## Cl substituting for S in an isolated 2H-WS2 monolayer biaxially compressed by 2%
HSE06 results
remark: a lower bound, as the guest's own compounds aren't counted; not checked against measurements
formation energy when neutral (W-rich, with Cl from Cl2 gas): 0.50 eV
formation energy when neutral (S-rich, with Cl from Cl2 gas): 1.85 eV

## N2_S defect in free-standing single-layer 2H-MoS2
r²SCAN+rVV10 results
remark: the same atoms are lower as another defect; not checked against measurements
formation energy when neutral (from N2 gas and α-S): 3.16 eV

## P on B's site in free-standing monolayer h-BN
HSE06 results
remark: depends on the cell's size; not checked against measurements
formation energy when neutral (from black P and α-B): 2.99 eV

## Nb substituting for W in an isolated 2H-WSe2 monolayer biaxially compressed by 2%
r²SCAN+rVV10 results
remark: depends on the cell's size; a carrier spreads over the cell; a lower bound, as the guest's own compounds aren't counted; not checked against measurements
formation energy when neutral (W-rich, with Nb from bcc Nb): -0.82 eV
formation energy when neutral (Se-rich, with Nb from bcc Nb): -2.40 eV

## selenium substituting for tungsten in a free-standing 2H Janus WSSe single layer
r²SCAN+rVV10 results
remark: not checked against measurements
formation energy when neutral (from solid Se and bcc W): 5.67 eV

## Re on Mo's site in free-standing monolayer 2H-MoSe2
r²SCAN+rVV10 results
remark: not checked against measurements
formation energy when neutral (from hcp Re and bcc Mo): 1.87 eV

## (Ti_MoV_Te) pair in suspended monolayer 2H-MoTe2
rev-vdW-DF2 results
remark: not checked against measurements
formation energy when neutral (from hcp Ti, bcc Mo and solid Te): 1.71 eV

## O_ads on the Se surface of free-standing monolayer 2H-MoSSe (Janus)
r²SCAN+rVV10 results
remark: not checked against measurements
formation energy when neutral (from O2 gas): 0.33 eV